Calculated properties

Q: What does DFT-r2SCAN give for tetragonal Sc<sub>2</sub>TaNbGe<sub>2</sub> (space group P-4m2, tetragonal)?
A: The fractional change in magnetic moment per fractional change in volume is 0.79 and the bulk modulus under hydrostatic loading is 124 GPa.

Q: What does DFT-r2SCAN give for rhombohedral ZrTaMn<sub>4</sub> (space group R3m, rhombohedral)?
A: The fractional change in magnetic moment per fractional change in volume is 1.94 and the bulk modulus under hydrostatic loading is 81.4 GPa.

Q: What does DFT-r2SCAN give for tetragonal SrFe<sub>2</sub>C<sub>2</sub> (space group I4/mmm, tetragonal)?
A: The fractional change in magnetic moment per fractional change in volume is 3.29 and the bulk modulus under hydrostatic loading is 102 GPa.

Q: What does DFT-r2SCAN give for tetragonal FePdPtCu (space group I-4m2, tetragonal)?
A: The fractional change in magnetic moment per fractional change in volume is 0.23 and the bulk modulus under hydrostatic loading is 200 GPa.

Task: estimate the r2SCAN+U result for monoclinic CrSn(PO<sub>4</sub>)<sub>2</sub> (space group P2<sub>1</sub>/m, monoclinic).
Answer: fractional change in magnetic moment per fractional change in volume 0.06 and bulk modulus under hydrostatic loading 41.7 GPa

Q: What does DFT-r2SCAN give for tetragonal WNi<sub>6</sub>Rh (space group I4/mmm, tetragonal)?
A: The fractional change in magnetic moment per fractional change in volume is 3.16 and the bulk modulus under hydrostatic loading is 238 GPa.

Task: estimate the DFT-r2SCAN result for AgCu4(AsO4)3 (space group C2/c).
Answer: fractional change in magnetic moment per fractional change in volume 0.05 and bulk modulus under hydrostatic loading 74.6 GPa

Task: estimate the DFT-r2SCAN result for Ti2AgC (space group P63/mmc).
Answer: fractional change in magnetic moment per fractional change in volume 3.20 and bulk modulus under hydrostatic loading 131 GPa

Task: estimate the DFT-r2SCAN result for ErFeC2 (space group Amm2) (remark: 4f moments left out).
Answer: fractional change in magnetic moment per fractional change in volume 1.37 and bulk modulus under hydrostatic loading 153 GPa

Q: What does DFT-r2SCAN give for tetragonal Sr<sub>2</sub>TaO<sub>4</sub> (space group I4/mmm, tetragonal)?
A: The fractional change in magnetic moment per fractional change in volume is 0.93 and the bulk modulus under hydrostatic loading is 145 GPa.

Q: What does DFT-r2SCAN give for tetragonal MgMnRu<sub>2</sub>C (space group P4/mmm, tetragonal)?
A: The fractional change in magnetic moment per fractional change in volume is 1.29 and the bulk modulus under hydrostatic loading is 182 GPa.

Q: What does DFT-r2SCAN give for orthorhombic Sc<sub>3</sub>CuSe (space group Cmcm, orthorhombic)?
A: The fractional change in magnetic moment per fractional change in volume is 1.71 and the bulk modulus under hydrostatic loading is 77.1 GPa.

Task: estimate the DFT-r2SCAN result for tetragonal Mg<sub>2</sub>CrRh<sub>9</sub> (space group P4/mmm, tetragonal).
Answer: fractional change in magnetic moment per fractional change in volume 1.37 and bulk modulus under hydrostatic loading 208 GPa

Q: What does r2SCAN+U give for triclinic TiO (space group P1, triclinic)?
A: The fractional change in magnetic moment per fractional change in volume is 6.40 and the bulk modulus under hydrostatic loading is 155 GPa.

Task: estimate the DFT-r2SCAN result for Gd2CCl (space group R-3m).
Answer: fractional change in magnetic moment per fractional change in volume 0.16 and bulk modulus under hydrostatic loading 69.6 GPa

Task: estimate the DFT-r2SCAN result for tetragonal VRh<sub>2</sub>Al<sub>3</sub> (space group P4/mmm, tetragonal).
Answer: fractional change in magnetic moment per fractional change in volume 1.46 and bulk modulus under hydrostatic loading 171 GPa